DFT results

1. monoclinic HfO2 (space group P21/c, No. 14), Rh_Hf defect, N↑ − N↓ equivalent to 0 μB at q = -1 and 1 μB at q = -2: DD-r²SCAN + one-dimensional multiphonon theory with HSE06 coupling (remark: such values missed their lab check badly, and real capture can be far faster) direct nonradiative multiphonon electron capture cross section at T = 300 K, initial charge state -1 5.2e-19 cm²
2. monoclinic InGaZnO4 (space group P2/m, No. 10), N_O defect, no cation disorder, O site with first shell of 2 Ga + 2 Zn at mean distance 1.99 Å, net spin moment 2 μB in charge state +3 and 1 μB in charge state +2: HISS + one-dimensional multiphonon theory with HSE06 coupling (remark: one charge is never the lowest (negative U); the spin is unsure; an unsure charge correction; other routes probably dominate; depends on where the coupling is taken; such values missed their lab check badly, and real capture can be far faster) direct nonradiative multiphonon electron capture cross section at T = 300 K, initial charge state +3 3.6e-16 cm²
3. beta-Si3N4, Rh_i defect, N↑ − N↓ equivalent to 0 μB at q = -1 and 1 μB at q = -2: r²SCAN + one-dimensional multiphonon theory with HSE06 coupling (remark: one charge is never the lowest (negative U); such values missed their lab check badly, and real capture can be far faster) direct nonradiative multiphonon electron capture cross section at T = 300 K, initial charge state -1 8.5e-20 cm²
4. wurtzite GaN, V_N–Li_Ga pair, N↑ − N↓ equivalent to 0 μB at q = +1 and 1 μB at q = 0: DD-r²SCAN + one-dimensional multiphonon theory with HSE06 coupling (remark: one charge is never the lowest (negative U); such values missed their lab check badly, and real capture can be far faster) hole capture cross section by direct multiphonon emission at 300 K for the defect in charge state 0 8.3e-17 cm²
5. 4H-SiC, V_C defect, C_k site, net magnetic moment 0 μB when the charge is +2 and 1 μB when it is +1: HISS + one-dimensional multiphonon theory with HSE06 coupling (remark: the carrier changes its orbital on the way; from an extrapolated curve; other routes probably dominate; such values missed their lab check badly, and real capture can be far faster) direct nonradiative multiphonon electron capture cross section at T = 300 K, initial charge state +2 7.3e-19 cm²
6. diamond cubic Si (space group Fd-3m), W on Si's site, net spin 2 μB at charge 0 and 1 μB at charge -1: HISS + one-dimensional multiphonon theory with HSE06 coupling (remark: such values missed their lab check badly, and real capture can be far faster) direct nonradiative multiphonon electron capture cross section at T = 300 K, initial charge state 0 6.7e-16 cm²
7. β-Ga2O3 (space group C2/m, No. 12), N_i defect, spin-polarized, total moment 1 μB at charge state 0 and 0 μB at charge state -1, not the lowest-energy structure but a metastable one at charge state -1: r²SCAN + one-dimensional multiphonon theory with HSE06 coupling (remark: a lower electronic state was found; such values missed their lab check badly, and real capture can be far faster) direct nonradiative multiphonon electron capture cross section at T = 300 K, initial charge state 0 2e-20 cm²
8. zinc-blende SiGe (space group F-43m, No. 216), V_Si–B_Ge pair, alloy with ordered site occupancy, spin-only moment 1 μ_B at charge state 0, 2 μ_B at charge state -1: HSE06 + one-dimensional multiphonon theory (remark: the spin is unsure; from an extrapolated curve; other routes probably dominate; such values missed their lab check badly, and real capture can be far faster) direct nonradiative multiphonon electron capture cross section at T = 300 K, initial charge state 0 4.7e-21 cm², direct nonradiative multiphonon electron capture cross section at T = 450 K, initial charge state 0 3.1e-19 cm², direct multiphonon rate coefficient for electron capture at T = 300 K into the defect with initial charge q = 0 9.6e-14 cm³/s, apparent activation energy for thermally activated electron capture, from σn(T) near 300 K, capture at charge 0 0.31 eV
9. monoclinic ZrO2 (space group P21/c), Hg on Zr's site, net spin 1 μB at charge -3 and 0 μB at charge -4: HSE06 + one-dimensional multiphonon theory (remark: one charge is never the lowest (negative U); it has rearranged away from the named sites; other routes probably dominate; the repulsion is overstated; such values missed their lab check badly, and real capture can be far faster) direct nonradiative multiphonon electron capture cross section at T = 300 K, initial charge state -3 5.8e-22 cm², direct nonradiative multiphonon electron capture cross section at T = 150 K, initial charge state -3 2.2e-23 cm², direct nonradiative multiphonon electron capture cross section at T = 450 K, initial charge state -3 2.5e-21 cm², direct multiphonon rate coefficient for electron capture at T = 300 K into the defect with initial charge q = -3 3.9e-15 cm³/s, apparent activation energy for thermally activated electron capture, from σn(T) near 300 K, capture at charge -3 0.10 eV